Within HSE06+D3, ScInS3 (Cmc21) is found to have a calculated direct band gap of 2.56 eV, a density ρ of 3.97 g/cc and a decomposition energy ΔE_d (compound minus competing phases) of 78 meV per atom.

In2Sn5Bi2 (#12) was studied in r²SCAN+rVV10, where its unscreened plasma frequency along a equals 6.15 eV, its b-axis plasma frequency equals 6.57 eV, its Drude plasma frequency for E ∥ c equals 7.19 eV and its ħω_p (largest principal component) equals 7.44 eV.

Within r²SCAN+rVV10, Zn3BeTe4(110) (#121) is found to have a γ_surf of 0.5 J m-2.

Within BSE on r²SCAN, Ba2MgSi2O7 (C2/c) is found to have an O K-edge linear dichroism of 1.41 Mb and an E_CBM − E_peak for the first O K-edge XANES peak (BSE) of 0.1 eV.

Within HSE06 hybrid DFT, Mg6SeS5 (#12) is found to have a κ_ph(300 K) along a from HSE06 Boltzmann transport calculations of 6.02 W/(m·K), a κ_lat along the b axis at 300 K from the phonon Boltzmann equation in HSE06 of 5.67 W/(m·K), a lattice part of the thermal conductivity parallel to c at 300 K (Boltzmann transport theory, HSE06 hybrid DFT) of 6.06 W/(m·K), a cutoff MFP giving half of the total lattice thermal conductivity at 300 K by the BTE with the HSE06 hybrid functional of 38.1 nm, a direction-averaged LTC in the isotopically pure limit at 300 K (phonon BTE at the HSE06 level) of 5.92 W/(m·K) and a 4-phonon scattering normalised by total scattering for heat-transporting modes at 300 K (phonon Boltzmann equation, HSE06 hybrid DFT) of 10.5 %.

Within Boltzmann equation in r²SCAN+U, Li2NiF4 (#74) (remark: without scattering by spins) is found to have a κ_lat anisotropy ratio (max/min) at 300 K from BTE calculations using r2SCAN with a Hubbard U correction of 1.90, a smallest principal value of the lattice thermal conductivity tensor at 300 K from the Boltzmann transport equation with r²SCAN+U of 5.13 W/(m·K) and an average κ_lat (r2SCAN+U, 300 K) of 6.85 W/(m·K).

Within Boltzmann equation in the hybrid HSE06, brownmillerite (Ca2FeAlO5) is found to have an off-diagonal share of the lattice thermal conductivity at 300 K in an HSE06 BTE calculation of 34.55 % and a mean relative phonon linewidth at 300 K (BTE, HSE06) of 5.26 %.

Within PBEsol, quasi-harmonic to first order, NpPd7 (#225) is found to have an average linear thermal expansion coefficient at 300 K (PBEsol) of 12.03 10⁻⁶/K, a PBEsol mean coefficient of linear thermal expansion (CLTE) between 300 and 1000 K of 12.6 10⁻⁶/K, a thermodynamic Gruneisen parameter γ_th from PBEsol at T = 300 K of 2.44 and a PBEsol temperature derivative of pressure at constant volume at 300 K of 6.56 MPa/K.

Bi2FeO6 (P321) was studied in r²SCAN+U (remark: the magnetic order is undecided), where its magnetic moment equals 0.0 μB per atom.

LiSc5In3 (#193) was studied in r2SCAN meta-GGA, where its shear modulus equals 42 GPa and its elastic modulus (E) equals 105 GPa.

Within r²SCAN, at 300 K with vibrations, Y11Mg9Ni4 (#65) is found to have a vibrationally corrected r²SCAN volume at 300 K of 24.82 Å^3/atom.

paramelaconite (Cu4O3) was studied in r²SCAN+U, where its calculated Kane energy E_P of the lowest direct interband transition equals 0.00 eV, its calculated absorption onset relative to the band gap equals 0.32 eV, its Δn at 589 nm equals 0.718 and its n at 589 nm equals 2.71.